First-principles data

crystal	space group	system	theory	calculated band gap [eV]	experiment
GaAlAsSb	P3m1	+0.8% biaxial strain in the (0001) plane	DFT-LDA	0.27	-
rhombohedral ordered In₁.₅Ga₀.₅O₃	R3, #146	-	HSE06@PBE	2.68	-
trigonal Al4 S1 Se1 Te2	P3m1, #156	-1.6% isotropic strain within the (0001) plane	PBE0@PBE	2.02	-
orthorhombic titanium monosilicide (TiSi)	Cmmm, #65	(001)-plane biaxial strain: +3%, cell clamped out of plane	r2SCAN meta-GGA	0.00	unstrained TiSi (Pnma): band gap 0 eV (metallic, no gap)